Relaxed structures from a DFT study of atomic H adsorbed on Ni-terminated δ-Ni2Si(100) (axes b < a < c) precovered with 7.6 CH3 per nm²

They can include metastable forms and reference structures, such as a clean host or a free molecule. Learned potentials proposed many of the starting structures, and made any amorphous part.

A slab (C8H25Ni48Si24), relaxed in rev-vdW-DF2 with the first 32 atoms held:
105
Lattice="10.2355 0 0 -0.551 10.2207 0 0 0 22.5" pbc="T T F"
Ni 0.311 1.679 6
Ni 7.85 4.234 6
Ni 5.154 6.789 6
Ni 2.457 9.344 6
Ni 4.737 0.949 6.646
Ni 2.041 3.504 6.646
Ni 9.58 6.059 6.646
Ni 6.883 8.614 6.646
Si 9.008 0.055 6.872
Si 6.311 2.61 6.872
Si 3.615 5.165 6.872
Si 0.918 7.72 6.872
Si 2.542 1.332 7.232
Si -0.155 3.887 7.232
Si 7.384 6.443 7.232
Si 4.687 8.998 7.232
Ni 8.507 2.226 7.459
Ni 5.81 4.782 7.459
Ni 3.114 7.337 7.459
Ni 0.417 9.892 7.459
Ni 6.777 0.401 8.104
Ni 4.081 2.956 8.104
Ni 1.384 5.511 8.104
Ni 8.923 8.067 8.104
Ni 0.762 2.154 8.508
Ni 8.3 4.709 8.508
Ni 5.604 7.264 8.508
Ni 2.907 9.819 8.508
Ni 9.268 0.329 9.154
Ni 6.571 2.884 9.154
Ni 3.874 5.439 9.154
Ni 1.178 7.994 9.154
Si 4.99 1.216 9.364
Si 2.291 3.765 9.369
Si 9.831 6.327 9.36
Si 7.131 8.877 9.37
Si 8.751 2.472 9.785
Si 6.044 5.038 9.779
Si 3.35 7.575 9.79
Si 0.642 10.144 9.786
Ni 2.788 1.574 9.985
Ni 0.085 4.143 9.966
Ni 7.624 6.696 9.978
Ni 4.913 9.254 9.979
Ni 7.217 0.823 10.55
Ni 4.48 3.418 10.561
Ni 1.812 5.942 10.56
Ni 9.33 8.519 10.565
Ni 0.391 1.757 10.981
Ni 7.921 4.308 10.971
Ni 5.223 6.864 10.982
Ni 2.479 9.374 10.983
Ni 4.678 0.885 11.642
Ni 2.02 3.49 11.636
Ni 9.564 6.038 11.612
Ni 6.855 8.596 11.636
Si 6.324 2.618 11.872
Si 0.876 7.683 12.073
Ni 8.523 2.21 12.22
Ni 5.788 4.783 12.216
Si 3.548 5.063 12.204
Ni 3.117 7.297 12.237
Ni 0.359 9.89 12.238
Si 8.347 10.201 12.212
Si 2.505 1.357 12.379
Si -0.134 3.924 12.387
Si 7.409 6.457 12.403
Si 4.716 8.972 12.37
Ni 6.739 0.519 12.969
Ni 4.154 2.913 12.97
Ni 1.407 5.585 12.974
Ni 8.954 8.065 12.96
H 5.098 1.282 13.178
C 1.879 0.615 14.065
H 8.627 2.41 14.111
C 9.422 3.204 14.063
H 5.974 4.836 14.087
C 6.708 5.691 14.054
H 3.247 7.537 14.14
C 4.049 8.323 14.077
H 0.585 9.989 14.112
H 2.767 0.249 14.596
H 1.427 1.437 14.634
H 0.048 2.799 14.61
H 9.008 4.058 14.616
H 7.585 5.327 14.604
H 6.24 6.508 14.617
H 4.91 7.916 14.624
H 3.652 9.192 14.617
C 7.025 0.532 14.912
C 3.913 3.054 14.91
C 1.503 5.719 14.917
C 8.844 7.98 14.901
H 8.08 0.404 15.191
H 2.856 3.201 15.168
H 1.187 6.728 15.219
H 9.117 6.968 15.233
H 7.824 8.225 15.23
H 6.656 1.5 15.288
H 4.495 3.899 15.31
H 2.527 5.529 15.269
H 9.548 8.706 15.338
H 4.281 2.118 15.359
H 0.824 4.978 15.367
H 5.886 9.939 15.363

A slab (C8H25Ni48Si24), relaxed in rev-vdW-DF2 with the first 32 atoms held:
105
Lattice="10.2355 0 0 -0.551 10.2207 0 0 0 22.5" pbc="T T F"
Ni 0.311 1.679 6
Ni 7.85 4.234 6
Ni 5.154 6.789 6
Ni 2.457 9.344 6
Ni 4.737 0.949 6.646
Ni 2.041 3.504 6.646
Ni 9.58 6.059 6.646
Ni 6.883 8.614 6.646
Si 9.008 0.055 6.872
Si 6.311 2.61 6.872
Si 3.615 5.165 6.872
Si 0.918 7.72 6.872
Si 2.542 1.332 7.232
Si -0.155 3.887 7.232
Si 7.384 6.443 7.232
Si 4.687 8.998 7.232
Ni 8.507 2.226 7.459
Ni 5.81 4.782 7.459
Ni 3.114 7.337 7.459
Ni 0.417 9.892 7.459
Ni 6.777 0.401 8.104
Ni 4.081 2.956 8.104
Ni 1.384 5.511 8.104
Ni 8.923 8.067 8.104
Ni 0.762 2.154 8.508
Ni 8.3 4.709 8.508
Ni 5.604 7.264 8.508
Ni 2.907 9.819 8.508
Ni 9.268 0.329 9.154
Ni 6.571 2.884 9.154
Ni 3.874 5.439 9.154
Ni 1.178 7.994 9.154
Si 4.991 1.204 9.321
Si 2.28 3.772 9.326
Si 7.121 8.876 9.32
Si 9.834 6.313 9.353
Si 8.761 2.493 9.777
Si 6.037 5.03 9.775
Si 3.367 7.6 9.782
Si 0.649 10.138 9.772
Ni 2.785 1.591 9.924
Ni 0.075 4.135 10.03
Ni 7.632 6.692 9.95
Ni 4.92 9.242 10.004
Ni 7.214 0.852 10.518
Ni 4.49 3.398 10.536
Ni 1.822 5.958 10.529
Ni 9.329 8.507 10.529
Ni 0.417 1.692 11.031
Ni 7.841 4.326 11.016
Ni 5.244 6.8 11.043
Ni 2.471 9.45 11.019
Ni 4.716 0.947 11.562
Ni 2.069 3.478 11.574
Ni 9.538 6.042 11.633
Ni 6.886 8.598 11.563
Si 0.902 7.709 11.906
Si 8.964 0.029 12.025
Si 6.285 2.564 11.981
Si 3.572 5.134 12.064
Ni 8.511 2.235 12.172
Ni 3.111 7.346 12.188
Si 2.562 1.335 12.355
Si -0.065 3.86 12.398
Ni 5.783 4.748 12.379
Si 7.355 6.468 12.366
Si 4.732 9.046 12.406
Ni 0.398 9.869 12.362
Ni 6.81 0.439 12.904
Ni 1.422 5.548 12.936
Ni 4.199 3.031 12.997
Ni 9.008 8.195 12.989
H -0.185 5.705 13.167
C 3.973 8.309 14.042
H 8.606 2.399 14.055
C 9.423 3.174 14.057
H 3.163 7.525 14.054
C 2.812 1.646 14.269
C 7.592 6.789 14.278
H 0.693 9.879 14.349
C 5.27 4.021 14.443
H 6.097 4.76 14.355
C -0.141 9.148 14.432
H 3.47 2.487 14.623
H 0.006 2.72 14.632
H 9.008 4.03 14.608
H 8.239 7.646 14.614
H 4.801 7.881 14.623
H 3.541 9.161 14.584
H 3.221 0.744 14.745
H 1.831 1.887 14.702
H 6.607 7.021 14.709
C 6.739 0.327 14.849
H 8.015 5.898 14.765
C 1.674 5.368 14.884
H 5.712 3.16 14.969
H 0.29 8.282 14.96
H 9.321 9.638 15.043
H 4.494 4.501 15.057
H 5.734 0.587 15.218
H 1.666 4.312 15.19
H 2.629 5.815 15.199
H 6.448 9.54 15.208
H 7.465 1.046 15.265
H 0.849 5.891 15.395

A slab (C8H25Ni48Si24), relaxed in rev-vdW-DF2 with the first 32 atoms held:
105
Lattice="10.2355 0 0 -0.551 10.2207 0 0 0 22.5" pbc="T T F"
Ni 0.311 1.679 6
Ni 7.85 4.234 6
Ni 5.154 6.789 6
Ni 2.457 9.344 6
Ni 4.737 0.949 6.646
Ni 2.041 3.504 6.646
Ni 9.58 6.059 6.646
Ni 6.883 8.614 6.646
Si 9.008 0.055 6.872
Si 6.311 2.61 6.872
Si 3.615 5.165 6.872
Si 0.918 7.72 6.872
Si 2.542 1.332 7.232
Si -0.155 3.887 7.232
Si 7.384 6.443 7.232
Si 4.687 8.998 7.232
Ni 8.507 2.226 7.459
Ni 5.81 4.782 7.459
Ni 3.114 7.337 7.459
Ni 0.417 9.892 7.459
Ni 6.777 0.401 8.104
Ni 4.081 2.956 8.104
Ni 1.384 5.511 8.104
Ni 8.923 8.067 8.104
Ni 0.762 2.154 8.508
Ni 8.3 4.709 8.508
Ni 5.604 7.264 8.508
Ni 2.907 9.819 8.508
Ni 9.268 0.329 9.154
Ni 6.571 2.884 9.154
Ni 3.874 5.439 9.154
Ni 1.178 7.994 9.154
Si 4.987 1.202 9.324
Si 2.28 3.771 9.322
Si 9.833 6.313 9.322
Si 7.12 8.878 9.319
Si 8.76 2.496 9.784
Si 6.048 5.023 9.78
Si 3.366 7.603 9.775
Si 0.646 10.143 9.778
Ni 2.781 1.59 9.935
Ni 7.627 6.694 9.931
Ni 0.082 4.139 9.995
Ni 4.913 9.242 10.013
Ni 7.215 0.865 10.531
Ni 4.488 3.397 10.531
Ni 1.817 5.968 10.516
Ni 9.348 8.483 10.521
Ni 0.364 1.701 11.047
Ni 7.866 4.288 11.045
Ni 5.266 6.801 11.028
Ni 2.46 9.45 11.025
Ni 4.717 0.949 11.569
Ni 2.035 3.475 11.565
Ni 9.551 6.052 11.566
Ni 6.881 8.608 11.561
Si 8.976 0.033 11.948
Si 6.277 2.568 11.996
Si 3.57 5.13 11.999
Si 0.886 7.664 12.01
Ni 3.129 7.348 12.151
Si 2.543 1.336 12.346
Ni 8.5 2.236 12.335
Si 7.386 6.459 12.346
Si -0.119 3.929 12.404
Ni 5.783 4.753 12.369
Si 4.732 9.053 12.425
Ni 0.387 9.857 12.352
Ni 1.436 5.544 12.897
Ni 6.784 0.453 12.958
Ni 4.166 3.054 12.982
Ni 9.004 8.164 12.966
H 8.244 0.962 13.404
H 3.205 7.428 14.02
C 3.956 8.265 14.031
C 9.404 3.348 14.144
C 2.788 1.653 14.259
H 8.46 2.775 14.28
H 5.98 4.876 14.342
C 7.627 6.787 14.26
H 0.537 10.033 14.325
C 5.187 4.099 14.428
C -0.247 9.247 14.412
H 3.494 2.454 14.614
H 9.212 4.316 14.627
H 8.347 7.576 14.612
H 4.797 7.881 14.625
H 3.459 9.082 14.572
H 3.151 0.733 14.737
H 1.817 1.943 14.683
H -0.041 2.82 14.692
H 7.97 5.862 14.746
H 6.66 7.097 14.678
C 1.445 5.467 14.848
C 6.509 0.371 14.911
H 5.647 3.275 14.995
H 4.372 4.566 15.002
H 0.215 8.443 15.007
H 9.158 9.717 14.961
H 5.445 0.458 15.169
H 1.594 4.44 15.212
H 0.487 5.85 15.237
H 2.259 6.098 15.242
H 6.346 9.638 15.303
H 7.057 1.196 15.393

A slab (C8H25Ni48Si24), relaxed in rev-vdW-DF2 with the first 32 atoms held:
105
Lattice="10.2355 0 0 -0.551 10.2207 0 0 0 22.5" pbc="T T F"
Ni 0.311 1.679 6
Ni 7.85 4.234 6
Ni 5.154 6.789 6
Ni 2.457 9.344 6
Ni 4.737 0.949 6.646
Ni 2.041 3.504 6.646
Ni 9.58 6.059 6.646
Ni 6.883 8.614 6.646
Si 9.008 0.055 6.872
Si 6.311 2.61 6.872
Si 3.615 5.165 6.872
Si 0.918 7.72 6.872
Si 2.542 1.332 7.232
Si -0.155 3.887 7.232
Si 7.384 6.443 7.232
Si 4.687 8.998 7.232
Ni 8.507 2.226 7.459
Ni 5.81 4.782 7.459
Ni 3.114 7.337 7.459
Ni 0.417 9.892 7.459
Ni 6.777 0.401 8.104
Ni 4.081 2.956 8.104
Ni 1.384 5.511 8.104
Ni 8.923 8.067 8.104
Ni 0.762 2.154 8.508
Ni 8.3 4.709 8.508
Ni 5.604 7.264 8.508
Ni 2.907 9.819 8.508
Ni 9.268 0.329 9.154
Ni 6.571 2.884 9.154
Ni 3.874 5.439 9.154
Ni 1.178 7.994 9.154
Si 4.979 1.216 9.321
Si 2.289 3.756 9.32
Si 7.137 8.867 9.326
Si 9.82 6.326 9.352
Si 8.743 2.466 9.774
Si 6.062 5.049 9.778
Si 3.347 7.582 9.771
Si 0.666 10.16 9.782
Ni 0.081 4.148 9.95
Ni 4.933 9.254 9.924
Ni 2.774 1.578 10.004
Ni 7.618 6.685 10.03
Ni 7.197 0.834 10.536
Ni 4.507 3.417 10.519
Ni 1.803 5.94 10.529
Ni 9.344 8.529 10.529
Ni 0.317 1.77 11.043
Ni 7.942 4.228 11.016
Ni 5.16 6.896 11.032
Ni 2.562 9.363 11.018
Ni 4.737 0.927 11.562
Ni 2.025 3.506 11.563
Ni 9.565 6.014 11.63
Ni 6.855 8.64 11.575
Si 0.908 7.703 11.901
Si 6.268 2.581 11.982
Si 3.591 5.12 12.027
Si 8.98 0.009 12.063
Ni 5.818 4.787 12.173
Ni 0.427 9.889 12.186
Si 2.589 1.38 12.406
Ni 8.475 2.196 12.381
Si -0.128 3.858 12.365
Si 7.354 6.529 12.398
Ni 3.09 7.316 12.365
Si 4.688 9.017 12.354
Ni 4.118 2.991 12.905
Ni 8.96 8.104 12.936
Ni 6.845 0.521 12.997
Ni 1.505 5.604 12.989
H 9.205 6.506 13.164
C 1.896 0.579 14.041
H 5.972 4.895 14.055
C 6.71 5.745 14.057
H 0.608 9.948 14.05
C 0.183 4.109 14.277
H 3.062 7.631 14.349
C 4.986 9.279 14.268
C 7.778 1.641 14.444
H 8.465 2.512 14.357
C 2.386 6.752 14.432
H 2.772 0.193 14.581
H 1.425 1.381 14.624
H 1.003 4.802 14.613
H 7.586 5.368 14.603
H 6.223 6.541 14.636
H 5.798 9.974 14.622
H 0.47 3.137 14.704
H 5.27 8.309 14.698
H 4.067 9.646 14.745
H 9.506 4.479 14.767
C 4.014 2.911 14.851
C 8.762 8.343 14.883
H 6.894 2.028 14.975
H 2.921 6.013 15.049
H 1.491 7.129 14.953
H 8.306 0.894 15.054
H 4.325 1.92 15.218
H 2.995 3.12 15.212
H 7.703 8.321 15.18
H 9.195 9.303 15.205
H 4.697 3.672 15.266
H 9.291 7.524 15.396

A slab (C8H25Ni48Si24), relaxed in rev-vdW-DF2 with the first 32 atoms held:
105
Lattice="10.2355 0 0 -0.551 10.2207 0 0 0 22.5" pbc="T T F"
Ni 0.311 1.679 6
Ni 7.85 4.234 6
Ni 5.154 6.789 6
Ni 2.457 9.344 6
Ni 4.737 0.949 6.646
Ni 2.041 3.504 6.646
Ni 9.58 6.059 6.646
Ni 6.883 8.614 6.646
Si 9.008 0.055 6.872
Si 6.311 2.61 6.872
Si 3.615 5.165 6.872
Si 0.918 7.72 6.872
Si 2.542 1.332 7.232
Si -0.155 3.887 7.232
Si 7.384 6.443 7.232
Si 4.687 8.998 7.232
Ni 8.507 2.226 7.459
Ni 5.81 4.782 7.459
Ni 3.114 7.337 7.459
Ni 0.417 9.892 7.459
Ni 6.777 0.401 8.104
Ni 4.081 2.956 8.104
Ni 1.384 5.511 8.104
Ni 8.923 8.067 8.104
Ni 0.762 2.154 8.508
Ni 8.3 4.709 8.508
Ni 5.604 7.264 8.508
Ni 2.907 9.819 8.508
Ni 9.268 0.329 9.154
Ni 6.571 2.884 9.154
Ni 3.874 5.439 9.154
Ni 1.178 7.994 9.154
Si 4.982 1.226 9.347
Si 2.288 3.766 9.381
Si 9.842 6.32 9.353
Si 7.135 8.879 9.367
Si 8.735 2.485 9.784
Si 6.021 5.043 9.789
Si 3.361 7.561 9.792
Si 0.664 10.133 9.781
Ni 4.929 9.27 9.946
Ni 2.773 1.566 9.994
Ni 0.063 4.131 9.995
Ni 7.641 6.699 9.956
Ni 7.206 0.854 10.549
Ni 4.457 3.41 10.571
Ni 1.813 5.911 10.57
Ni 9.354 8.519 10.554
Ni 0.342 1.707 10.971
Ni 7.849 4.322 10.995
Ni 5.322 6.967 10.95
Ni 2.55 9.353 10.995
Ni 4.736 0.922 11.596
Ni 1.95 3.413 11.626
Ni 9.544 6.054 11.601
Ni 6.915 8.663 11.641
Si 6.259 2.625 12.037
Si 0.93 7.666 12.041
Si 8.992 0.039 12.115
Ni 8.499 2.253 12.213
Ni 5.688 4.848 12.224
Ni 3.189 7.223 12.221
Ni 0.439 9.873 12.209
H 4.717 6.334 12.31
Si 2.597 1.317 12.42
Si -0.171 3.953 12.425
Si 3.368 4.91 12.439
Si 7.425 6.489 12.389
Si 4.728 9.052 12.372
Ni 8.991 8.111 12.948
Ni 6.827 0.519 12.956
Ni 4.151 2.896 12.991
Ni 1.323 5.593 12.995
C 1.858 0.576 14.067
H 8.645 2.334 14.119
C 9.383 3.178 14.079
H 6.035 4.908 14.103
C 6.759 5.769 14.065
H 3.3 7.57 14.117
C 4.085 8.376 14.072
H 0.567 9.95 14.095
H 2.717 0.22 14.65
H 1.379 1.41 14.596
H 0.035 2.821 14.618
H 8.922 3.997 14.645
H 7.644 5.416 14.61
H 6.293 6.585 14.632
H 4.946 7.996 14.637
H 3.651 9.231 14.605
C 6.966 0.615 14.898
C 4.069 2.808 14.939
C 1.268 5.541 14.945
C 8.786 8.155 14.881
H 7.99 0.389 15.226
H 6.682 1.627 15.22
H 4.38 1.799 15.249
H 7.734 8.28 15.168
H 3.051 3.008 15.301
H 1.736 4.623 15.329
H 0.219 5.581 15.273
H 9.18 7.206 15.273
H 9.37 8.99 15.302
H 5.724 10.105 15.347
H 4.756 3.549 15.377
H 1.802 6.415 15.351

A slab (C8H24Ni48Si24), relaxed in rev-vdW-DF2 with the first 32 atoms held:
104
Lattice="10.2355 0 0 -0.551 10.2207 0 0 0 22.5" pbc="T T F"
Ni 0.311 1.679 6
Ni 7.85 4.234 6
Ni 5.154 6.789 6
Ni 2.457 9.344 6
Ni 4.737 0.949 6.646
Ni 2.041 3.504 6.646
Ni 9.58 6.059 6.646
Ni 6.883 8.614 6.646
Si 9.008 0.055 6.872
Si 6.311 2.61 6.872
Si 3.615 5.165 6.872
Si 0.918 7.72 6.872
Si 2.542 1.332 7.232
Si -0.155 3.887 7.232
Si 7.384 6.443 7.232
Si 4.687 8.998 7.232
Ni 8.507 2.226 7.459
Ni 5.81 4.782 7.459
Ni 3.114 7.337 7.459
Ni 0.417 9.892 7.459
Ni 6.777 0.401 8.104
Ni 4.081 2.956 8.104
Ni 1.384 5.511 8.104
Ni 8.923 8.067 8.104
Ni 0.762 2.154 8.508
Ni 8.3 4.709 8.508
Ni 5.604 7.264 8.508
Ni 2.907 9.819 8.508
Ni 9.268 0.329 9.154
Ni 6.571 2.884 9.154
Ni 3.874 5.439 9.154
Ni 1.178 7.994 9.154
Si 4.991 1.201 9.325
Si 2.279 3.771 9.325
Si 9.833 6.312 9.324
Si 7.121 8.881 9.324
Si 8.759 2.493 9.78
Si 6.04 5.024 9.78
Si 3.366 7.603 9.78
Si 0.647 10.135 9.78
Ni 2.784 1.588 9.923
Ni 7.626 6.698 9.922
Ni 0.076 4.131 10.014
Ni 4.918 9.241 10.014
Ni 7.209 0.858 10.523
Ni 4.491 3.388 10.532
Ni 1.817 5.968 10.523
Ni 9.333 8.499 10.532
Ni 0.414 1.69 11.032
Ni 7.857 4.338 11.03
Ni 5.256 6.801 11.031
Ni 2.463 9.448 11.03
Ni 4.711 0.953 11.569
Ni 2.046 3.479 11.568
Ni 9.553 6.063 11.567
Ni 6.888 8.59 11.568
Si 8.964 0.023 12.008
Si 6.281 2.564 12.008
Si 3.571 5.133 12.008
Si 0.888 7.674 12.007
Ni 8.516 2.238 12.172
Ni 3.123 7.348 12.172
Si 2.548 1.342 12.353
Si -0.104 3.942 12.411
Ni 5.782 4.753 12.367
Si 7.39 6.452 12.352
Si 4.738 9.052 12.412
Ni 0.389 9.863 12.369
Ni 6.814 0.44 12.909
Ni 1.42 5.55 12.909
Ni 4.173 3.054 12.989
Ni 9.016 8.164 12.988
H 8.618 2.353 14.035
C 9.398 3.168 14.04
H 3.22 7.468 14.035
C 4.003 8.28 14.041
C 2.822 1.634 14.267
H 5.938 4.921 14.346
C 7.666 6.744 14.266
H 0.55 10.026 14.346
C 5.175 4.116 14.436
C -0.215 9.223 14.435
H 3.563 2.404 14.621
H 0.007 2.749 14.604
H 8.943 3.992 14.606
H 8.408 7.512 14.62
H 4.845 7.859 14.606
H 3.549 9.106 14.606
H 3.17 0.695 14.721
H 1.87 1.944 14.721
H 8.013 5.804 14.718
H 6.714 7.054 14.719
C 6.721 0.348 14.855
C 1.328 5.456 14.854
H 5.66 3.312 15.01
H 4.343 4.562 15.003
H 0.27 8.418 15.007
H 9.19 9.67 15.004
H 5.705 0.57 15.216
H 1.618 4.457 15.217
H 0.313 5.685 15.216
H 6.468 9.573 15.218
H 7.414 1.098 15.273
H 2.027 6.199 15.273
